crystal & system & functional & remark & result \\
\hline
CoSi2(111) (bare, Si-Co-Si termination) & O atom (in OH; bonded to H, and to Si of the surface; accepting an H bond from O) of reacted H2O2 (split into OH (on Si) and OH (on Co and Si)), surface coverage 0.91 nm⁻² & r2SCAN+rVV10 & other products may be lower & oxygen–hydrogen bond length 0.96 Å; O–Si bond length to the surface 1.68 Å; H···A hydrogen-bond length (accepted from O) 2.00 Å; z − z(top heavy atom of the adsorbate-free surface) 1.6 Å \\
hydroxylated alpha-phase Al2O3 (0001) with 15.3 × 10¹⁴ bridging OH groups per cm² & surface O atom (bonded to H and Al, and to Ta of the adsorbate; donating 2 H bonds to O; 0.4 Å above the adsorbate-free surface's top heavy atom) beside intact adsorbed TaF5, surface coverage 0.73 nm⁻² & r2SCAN+rVV10 & a bond of the surface opens & oxygen–hydrogen bond length 1.00 Å; oxygen–aluminum bond length 1.96 Å; O(surface)-Ta(adsorbate) bond distance 2.10 Å; closest H···O contact among donated hydrogen bonds 1.87 Å \\
bare Ru(0001) & O atom (bonded to H and C) of intact adsorbed tBuCOOH, coverage 0.99 per nm² & r2SCAN+rVV10 & - & oxygen–hydrogen bond length 1.00 Å; oxygen–carbon bond length 1.31 Å; z − z(top heavy atom of the adsorbate-free surface) 3.1 Å \\
hydroxylated wurtzite ZnO(0001), with 5.6 bridging OH per nm² & surface O atom (bonded to H and Zn, and to Zn of the adsorbate; 0.6 Å above the adsorbate-free surface's top heavy atom) beside the adsorbed product of the step O-ZnEt* + O3 → O-Zn(OOOEt)* (earlier: ZnEt2 binds at O-H and loses Et as C2H6), coverage 0.92 per nm² & r2SCAN+rVV10 & the slab has an unscreened polarization field; the product may have lower forms & oxygen–hydrogen bond length 0.96 Å; oxygen–zinc bond length 2.00 Å; O(surface)-Zn(adsorbate) bond distance 1.98 Å \\
(101) surface of α-cristobalite SiO2 bearing 2.4 trimethylsiloxy and 2.4 OH groups per square nanometer & surface O atom (bonded to H and Si, and to Ta of the adsorbate; 3.3 Å below the adsorbate-free surface's top heavy atom) beside intact adsorbed TaCl5, surface coverage 0.61 nm⁻² & r2SCAN+rVV10 & one of several forms of this termination & oxygen–hydrogen bond length 0.97 Å; oxygen–silicon bond length 1.69 Å; O(surface)-Ta(adsorbate) bond distance 2.28 Å \\
hydroxyl-covered monoclinic HfO2(-111) with OH densities of 2.3 nm⁻² (terminal) and 2.3 nm⁻² (bridging) & surface O atom (bonded to H and Hf, and to Hf of the adsorbate; donating an H bond to I; 0.1 Å above the adsorbate-free surface's top heavy atom) beside the adsorbed product of the step O-H* + HfI4 → O-HfI3* + HI, surface coverage 0.76 nm⁻² & r2SCAN+rVV10 & the product may have lower forms & oxygen–hydrogen bond length 0.97 Å; oxygen–hafnium bond length 2.24 Å; O(surface)-Hf(adsorbate) bond distance 2.09 Å; r(H···I) as hydrogen-bond donor 2.71 Å \\
bare AlN(10-10) & O atom (bonded to H and C, and to Al of the surface) of intact adsorbed MeOH, coverage 1.08 per nm² & r2SCAN+rVV10 & at best metastable, as a reacted form is lower & oxygen–hydrogen bond length 0.97 Å; oxygen–carbon bond length 1.45 Å; O–Al bond length to the surface 1.90 Å; z − z(top heavy atom of the adsorbate-free surface) 1.8 Å \\
hydroxylated tetragonal SrTiO3(001), SrO-ended, with 3.3 OH that bridge two Sr and 3.3 lattice OH per nm² & surface O atom (bonded to H, Ti and 2 Sr; donating an H bond to O; 1.5 Å below the surface's top heavy atom; one of 4 alike) & r2SCAN+rVV10 & the real surface's full reconstruction is left out; the surface is metastable, as it has a lower form & oxygen–hydrogen bond length 1.01 Å; oxygen–titanium bond length 2.09 Å; length of the shortest oxygen–strontium bond 2.54 Å; maximum bond distance r_max(O–Sr) 2.55 Å; r(H···O) as hydrogen-bond donor 1.55 Å \\
Si(111):H with a single H on every topmost Si atom & O atom (in C5H3F6O2; bonded to H and C; donating an H bond to O) of reacted hexafluoroacetylacetone (enol) (turned into C5H3F6O2 (with H from the slab, on Si)), surface coverage 0.87 nm⁻² & r2SCAN+rVV10 & other products may be lower & oxygen–hydrogen bond length 0.97 Å; oxygen–carbon bond length 1.34 Å; r(H···O) as hydrogen-bond donor 1.90 Å; z − z(top heavy atom of the adsorbate-free surface) 3.3 Å \\
bare cubic TaN(100), distorted & O atom (in OH; bonded to H, and to Ta of the surface) of reacted H2O (split into OH (on Ta) and H (on N)), coverage 0.65 per nm² & r2SCAN+rVV10 & the thin slab distorts; the surface is metastable, as it has a lower form; other products may be lower & oxygen–hydrogen bond length 0.96 Å; O–Ta bond length to the surface 1.93 Å; z − z(top heavy atom of the adsorbate-free surface) 1.4 Å \\
hydroxylated (-111) surface of monoclinic ZrO2 with 4.5 bridging OH groups per nm² & surface O atom (bonded to 2 H and Zr; donating an H bond to O; 0.9 Å above the adsorbate-free surface's top heavy atom) beside reacted MeSO3H (split into CH3O3S (on Zr) and H (on O)), surface coverage 0.75 nm⁻² & r2SCAN+rVV10 & other products may be lower & oxygen–hydrogen bond length 0.97 Å; oxygen–zirconium bond length 2.36 Å; r(H···O) as hydrogen-bond donor 1.96 Å \\
clean Mo(110) & O atom (bonded to H and C, and to Mo of the surface) of intact adsorbed EtCOOH, surface coverage 0.89 nm⁻² & r2SCAN+rVV10 & - & oxygen–hydrogen bond length 0.97 Å; oxygen–carbon bond length 1.44 Å; O–Mo bond length to the surface 2.24 Å; z − z(top heavy atom of the adsorbate-free surface) 2.2 Å \\
clean amorphous InGaZnO4 surface & surface O atom (bonded to H, Ga and In; level with the adsorbate-free surface's top heavy atom) beside reacted acetic acid (split into C2H3O2 (on In and Zn) and H (on O)), surface coverage 0.86 nm⁻² & r2SCAN+rVV10 & one small patch, and a learned potential made the glass; other products may be lower & oxygen–hydrogen bond length 0.96 Å; oxygen–gallium bond length 1.87 Å; oxygen–indium bond length 2.13 Å \\
pristine TiN(100) & O atom (bonded to H and C, and to Ti of the surface; donating an H bond to N) of intact adsorbed EtOH, surface coverage 0.86 nm⁻² & r2SCAN+rVV10 & - & oxygen–hydrogen bond length 0.97 Å; oxygen–carbon bond length 1.44 Å; O–Ti bond length to the surface 2.29 Å; r(H···N) as hydrogen-bond donor 2.18 Å; z − z(top heavy atom of the adsorbate-free surface) 2.2 Å \\